Simulation summary

- ZnNiO2 (space group C2/m): r2SCAN+U bulk modulus 202 GPa
- terbium thulium osmium telluride (TbTm<sub>4</sub>OsTe<sub>4</sub>) (space group C2/m): r2SCAN+rVV10 volume 27.8 Å³ per atom
- Cu<sub>2</sub>MnO<sub>8</sub>P<sub>2</sub> (space group P1): r2SCAN+U density 4.28 g/cm³, energy above competing phases 25 meV/atom
- TiMoN2 (space group P63/mmc), (10-13) surface: DFT (r2SCAN) work function 3.60 eV
- magnesium nickel antimonide (Mg<sub>5</sub>Ni<sub>5</sub>Sb<sub>2</sub>) (space group R-3m): the learned potential PET-OMATPES, at its own relaxed structure and not DFT's volume in a learned potential, at its own relaxed structure 17.13 Å³ per atom, formation energy in a learned potential, at its own relaxed structures -0.128 eV per atom, energy above rivals in a learned potential, at its own relaxed structures 179 meV per atom
- Mn-Ga compound MnGa<sub>2</sub> (space group P4/mmm): DFT (r2SCAN) volume 16.0 Å³ per atom
- cesium copper gallium iodide (Cs<sub>2</sub>CuGaI<sub>6</sub>) (space group Pm): r2SCAN+rVV10 theoretical least direct gap 1.47 eV
- B20 GeMn (110): DFT-PBEsol surface energy 1.61 J/m²
- iron hafnium zirconium nitride (FeHf<sub>2</sub>ZrN<sub>5</sub>) (space group Cmc2<sub>1</sub>): DFT (r2SCAN) largest atomic moment 3.27 μB, magnetisation 0.00 T
- chromium niobium ruthenium selenide (CrNbRuSe<sub>6</sub>) (space group P-1): r2SCAN+rVV10 energy of formation -0.71 eV per atom
- lithium copper oxide (Li<sub>2</sub>Cu<sub>2</sub>O<sub>3</sub>) (space group P-1): DFT (r2SCAN) energy of formation -1.30 eV per atom
- calcium magnesium hydride (Ca<sub>4</sub>Mg<sub>3</sub>H<sub>14</sub>) (space group P-62m), (0001) face: DFT (r2SCAN) surface energy 0.71 J/m²